{"formula": "SrSnGeO5", "sg": "C2/c", "case": "(100) facet, terminated by O over O and SrSnGeO, from the bulk band edges", "xc": "HSE06", "ionization potential (IP) [eV]": 7.8}
{"formula": "ordered Sc0.125Al0.875N", "sg": "Cm", "case": "nitrogen-site oxygen, lattice site 2a (0.76 0 0.65), growth environment most favourable for its incorporation", "xc": "r2SCAN with HSE06 band edges", "remark": "further charges may be stable", "formation energy at the VBM for charge state +1 [eV]": -2.72, "formation energy at the VBM for charge state -1 [eV]": 7.30, "formation energy at the VBM for charge state -2 [eV]": 12.90, "formation energy at the VBM for charge state -3 [eV]": 18.41}
{"formula": "10H-SiC", "sg": "P3m1", "case": "silicon-site titanium, Wyckoff position 1c at (2/3, 1/3, 0.9), chemical potential limit giving the lowest defect formation energy", "xc": "r2SCAN with HSE06 band edges", "formation energy ΔE_f with the Fermi level at the center of the bandgap [eV]": 2.24}
{"formula": "fergusonite YNbO4", "case": "vacant yttrium site", "xc": "r2SCAN with HSE06 band edges", "remark": "further charges may be stable", "spectral width of the emission at room temperature (e⁻ capture, initial q = 0) [eV]": 0.82}
{"formula": "YSc2In3Se6", "sg": "C2/m", "case": "N on Se's site, site 8j at 0.24 0.17 0.21", "xc": "r2SCAN+rVV10 with HSE06 band edges", "charge-state transition level (0/-) referenced to the VBM [eV]": 0.00, "charge-state transition level (0/-) under the CBM [eV]": 0.73}
{"formula": "Y2O3", "case": "Zn migration by the interstitial mechanism, bixbyite, charge 0", "xc": "CCSD(T) embedded in RPA+", "remark": "In r2SCAN a form with the displaced host atom further from the guest, or the host further rearranged, lies up to 0.4 eV below the lowest compact form; this method missed its lab check", "migration energy E_m for 3D transport [eV]": 0.29}
{"formula": "AgSCN", "sg": "C2/c", "case": "(11-1) surface, ending in S over AgC", "xc": "r²SCAN", "surface energy [J m-2]": 0.1}
{"formula": "AgCd2AlS4", "sg": "I-42m", "case": "(001) facet, terminated by a half-occupied layer of Cd over 2 S, from the bulk band edges", "xc": "r²SCAN", "ionization potential (IP) [eV]": 5.8}
{"formula": "Mg2HgZnSe4", "sg": "I-42m", "case": "zinc-site aluminum, at the chemical potential limit most favorable to the defect", "xc": "r2SCAN+rVV10 with HSE06 band edges", "formation energy at the VBM for charge state +1 [eV]": -1.36, "formation energy at the VBM for charge state 0 [eV]": 0.76, "formation energy at the VBM for charge state -1 [eV]": 3.50}
{"formula": "Fe2Co3Ni2", "sg": "C2/m", "xc": "r²SCAN", "volume per atom [Å3/atom]": 11}
{"formula": "Ca2PdPtZn", "sg": "Imm2", "case": "(110) facet, terminated by a half-occupied layer of Zn over Ca", "xc": "r²SCAN", "directionally averaged tensile surface stress [N/m]": 1.3}
{"formula": "mangangordonite (MnAl2(PO4)2(OH)2·8H2O)", "case": "(10-3) facet, terminated by 2 O over O2H6, from the bulk band edges", "xc": "r2SCAN+U", "ionization potential (IP) [eV]": 6.2}
{"formula": "baddeleyite-type HfO2", "case": "oxygen-site sulfur neighboring hafnium-site tin", "xc": "HSE06", "remark": "a level of S_O–Sn_Hf may be missing", "metastable charge-state transition level (-/2-) referenced to the VBM [eV]": 4.27, "metastable charge-state transition level (-/2-) under the CBM [eV]": 1.42}
{"formula": "ferroelectric LiNbO3", "sg": "R3c", "case": "Cr on Li's site", "xc": "HSE06", "remark": "further charges may be stable", "charge-state transition level (5+/4+) referenced to the VBM [eV]": 0.79, "charge-state transition level (5+/4+) under the CBM [eV]": 4.33, "charge-state transition level (4+/3+) referenced to the VBM [eV]": 0.92, "charge-state transition level (4+/3+) under the CBM [eV]": 4.20, "charge-state transition level (3+/2+) referenced to the VBM [eV]": 1.54, "charge-state transition level (3+/2+) under the CBM [eV]": 3.58}
{"formula": "FeB-type YPt", "sg": "Pnma", "case": "(001) surface, ending in YPt over YPt", "xc": "r²SCAN", "directionally averaged tensile surface stress [N/m]": 1.6}
{"formula": "Sr3Ga3SbSi2O14", "sg": "P321", "case": "neutral vacant antimony site, in the antimony-rich limit", "xc": "r²SCAN", "formation energy before relaxation [eV]": 14.31, "change in total magnetic moment [μ_B]": 1}
{"formula": "Ca4Ti4O11", "sg": "P1", "case": "(100) facet, terminated by 2 O over O", "xc": "r²SCAN", "E_vac − E_F [eV]": 3.1}
{"formula": "SrCa2P2", "sg": "P-3m1", "case": "interstitial calcium, at the chemical potential limit most favorable to the defect", "xc": "r2SCAN+rVV10 with HSE06 band edges", "remark": "further charges may be stable", "formation energy at the VBM for charge state +2 [eV]": -2.42, "formation energy at the VBM for charge state +1 [eV]": -0.34, "formation energy at the VBM for charge state 0 [eV]": 1.92}
{"formula": "KSn2Br5", "sg": "I4/mcm", "case": "(001) facet, terminated by a half-occupied layer of Sn2Br over 2 Br, from the bulk band edges", "xc": "HSE06", "conduction band minimum below the vacuum level [eV]": 3.4}
{"formula": "MgGeP2", "sg": "I-42d", "xc": "r2SCAN with HSE06 band edges", "p-type pinning energy E_pin(p) − E_VBM [eV]": 0.38, "n-type doping limit below the CBM [eV]": 0.18}
{"formula": "Cd2GeSiAs4", "sg": "I-4", "case": "germanium-on-silicon antisite, at the chemical potential limit most favorable to the defect", "xc": "r2SCAN+rVV10 with HSE06 band edges", "formation energy at the VBM for charge state +1 [eV]": 0.42, "formation energy at the VBM for charge state 0 [eV]": 0.01, "formation energy at the VBM for charge state -1 [eV]": 1.99}
{"formula": "MnMoTeO6", "sg": "P21212", "case": "(001) facet, terminated by 2 O over Mo, from the bulk band edges", "xc": "HSE06", "ionization potential (IP) [eV]": 7.9}
{"formula": "Zr5Te4", "sg": "I4/m", "case": "(110) facet, terminated by Te over Zr", "xc": "r²SCAN", "outward relaxation of surface Te atoms relative to the slab center [Å]": 0.01}
{"formula": "Cu2SbTe2", "sg": "P63/mmc", "xc": "r2SCAN+rVV10", "layer strain upon isolation from the bulk [%]": -0.6, "stacking period per layer in the parent crystal [Å]": 7.76, "shortest interlayer contact [Å]": 3.64}
{"formula": "CdSb2", "sg": "I4122", "case": "(211) surface, ending in half a plane of Cd over Sb", "xc": "r2SCAN+rVV10", "surface energy averaged over both terminations [J m-2]": 0.60, "average tensile surface stress (τ_11 + τ_22)/2 [N/m]": 0.5}
{"formula": "α-Sr2P2O7", "case": "(100) facet, terminated by O (out of SrO) over P, 2 O, O, Sr (out of SrO), 2 O, Sr, PO, PO, Sr, 2 O and SrO, from the bulk band edges", "xc": "r²SCAN", "conduction band minimum below the vacuum level [eV]": 2.4}
{"formula": "Ti2CrRh", "sg": "P4/mmm", "case": "(100) facet, terminated by a half-occupied layer of Ti over CrRh", "xc": "r²SCAN", "outward relaxation of surface Ti atoms relative to the slab center [Å]": -0.13}
{"formula": "HfZrO4", "sg": "Pc", "case": "Ta on Hf's site next to Y on Zr's site, an ordered alloy", "xc": "HSE06", "remark": "shallow levels aren't counted", "most positive stable net charge [e]": 1}
{"formula": "BaLaPt2Zn2", "sg": "P-3m1", "case": "(10-10) facet, terminated by Zn (out of PtZn) over Pt (out of PtZn) and BaLa", "xc": "r²SCAN", "surface energy [J m-2]": 1.0}
{"formula": "ottemannite Sn2S3", "sg": "Pnma", "case": "As on S's site, site 4c at 0.02 0.25 0.39, in the growth that favours it most", "xc": "r2SCAN+rVV10 with HSE06 band edges", "remark": "further charges may be stable", "formation energy at the VBM for charge state +1 [eV]": 1.46, "formation energy at the VBM for charge state -1 [eV]": 1.30}
{"formula": "Pd5AlSi", "sg": "P4/mmm", "case": "(100) facet, terminated by a half-occupied layer of Pd2Al over Pd3Si", "xc": "r²SCAN", "directionally averaged tensile surface stress [N/m]": 1.1}
{"formula": "ordered Mg0.5Zn0.5Se", "sg": "Pmn21", "case": "zinc-site praseodymium, at the chemical potential limit most favorable to the defect", "xc": "r2SCAN+rVV10 with HSE06 band edges", "formation energy at the VBM for charge state +1 [eV]": -0.37, "formation energy at the VBM for charge state 0 [eV]": 2.54, "formation energy at the VBM for charge state -1 [eV]": 5.55}